Computed values

Compound	Symmetry	Method	ω$_{LO}$,max [cm-1]	measured
Ba2CuZn2P3	P63/mmc	r2SCAN meta-GGA	292	-
trigonal AgNiGaF$_{6}$	No. 163	r²SCAN+U and HSE06	540	-
ZnSiAsP	Cc	r2SCAN meta-GGA	495	-
LiNdGeO4	Pbcn	r2SCAN meta-GGA	836	-
chalcopyrite CuBSe$_{2}$	-	r2SCAN meta-GGA	595	-
tetragonal PbS (lead sulfide)	No. 139	r²SCAN and r²SCAN+rVV10	269	PbS (NaCl type, Fm-3m): zone-centre LO phonon 212 cm⁻¹ (300 K)
Ba3AlS4Br	Pnma	r²SCAN and r²SCAN+rVV10	517	-
Cs2Pt3USe6	Fmmm	r²SCAN+rVV10 and PBEsol+U	240	-
triclinic MgCr$_{2}$F$_{12}$	No. 2	r²SCAN+U+rVV10 and HSE06	811	-
tetragonal MnHfSnO$_{6}$	No. 102	r²SCAN+U and HSE06	762	-
monoclinic SrVSi$_{2}$O$_{6}$	No. 15	r²SCAN+U and HSE06	1127	-
CuHgSI	Pna21	r²SCAN and r²SCAN+rVV10	352	-
Ba2NbWO6	Fm-3m	r²SCAN+U and HSE06	640	-
trigonal CaAl$_{12}$Si$_{4}$O$_{27}$	No. 147	r2SCAN meta-GGA	1054	-
RbLuO2	R-3m	r2SCAN meta-GGA	501	-
orthorhombic VCoAs	No. 62	PBEsol+U	326	-